Calculated properties

CdIn2Pd2Pt in No. 26 by GGA-PBEsol -> formation enthalpy -0.47 eV atom⁻¹
Mg3Ga3N5 in P21/c by HSE -> formation enthalpy -0.63 eV atom⁻¹
Au5Gd3O12 in No. 15 by r²SCAN -> formation enthalpy -1.56 eV atom⁻¹
NaIr2B2 in I4/mmm by r²SCAN -> formation enthalpy -0.31 eV atom⁻¹
SrCaSb2S4F2 in P21 by r²SCAN+rVV10 -> formation enthalpy -1.97 eV atom⁻¹
MoO5V in No. 85 by r²SCAN -> formation enthalpy -2.28 eV atom⁻¹
CaIr4B4 in P42/n by GGA-PBEsol -> formation enthalpy -0.49 eV atom⁻¹
La2CoMnO6 in P21/c by r²SCAN+U -> formation enthalpy -2.85 eV atom⁻¹
Mg3Sb in No. 221, spin polarization neglected by r²SCAN -> formation enthalpy -0.19 eV atom⁻¹
Ba4NiO5 in P4/nmm by r²SCAN -> formation enthalpy -2.44 eV atom⁻¹
MgNiO2 in No. 129 by r²SCAN+U -> formation enthalpy -2.15 eV atom⁻¹
LiGe2Br5 in C2/m by r²SCAN+rVV10 -> formation enthalpy -0.84 eV atom⁻¹
CaZn in No. 221 by GGA-PBEsol -> formation enthalpy -0.21 eV atom⁻¹
Ba2O6SnW in No. 148 by r²SCAN -> formation enthalpy -2.50 eV atom⁻¹
Mo2Re in P-3m1 by r²SCAN+rVV10 -> formation enthalpy 0.04 eV atom⁻¹
BiPb2Se4Tl in No. 166 by HSE06+D3 -> formation enthalpy -0.52 eV atom⁻¹
Sn6As7P in C2 by r²SCAN+rVV10 -> formation enthalpy -0.06 eV atom⁻¹
YZrN2 in R-3m by LDA -> formation enthalpy -2.14 eV atom⁻¹
N4Nb3Re2 in No. 194 by r²SCAN -> formation enthalpy -0.90 eV atom⁻¹
BaO3Zr in No. 140 by HSE -> formation enthalpy -3.42 eV atom⁻¹ [measured: BaO3Zr (cubic, Pm-3m): formation enthalpy -1769 kJ/mol (298 K)]
Ir2B in P21/m by r²SCAN -> formation enthalpy -0.20 eV atom⁻¹
NiAlO2 in R-3m, no spin by r²SCAN+U -> formation enthalpy -2.17 eV atom⁻¹
rock salt PbSe by r²SCAN+rVV10 -> formation enthalpy -0.67 eV atom⁻¹ [measured: formation enthalpy -102.9 kJ/mol, or -0.5332 eV/atom (298 K)]
CaRe2O8 in P-3 by r²SCAN0 -> formation enthalpy -2.07 eV atom⁻¹
HgO2Zn in No. 166 by HSE -> formation enthalpy -0.82 eV atom⁻¹
BiInNi2Th2 in No. 160 by r²SCAN -> formation enthalpy -0.60 eV atom⁻¹
Al2PdRu in No. 123 by r²SCAN -> formation enthalpy -0.90 eV atom⁻¹
InPd2Sb in No. 123 by GGA-PBEsol -> formation enthalpy -0.38 eV atom⁻¹
B2NiTa in No. 62 by r²SCAN -> formation enthalpy -0.67 eV atom⁻¹
Re3CN in P-3m1 by r²SCAN -> formation enthalpy 0.03 eV atom⁻¹
CaP3NOF18 in P1 by r²SCAN+rVV10 -> formation enthalpy -2.75 eV atom⁻¹
MgRuSn4 in No. 140 by r²SCAN -> formation enthalpy -0.17 eV atom⁻¹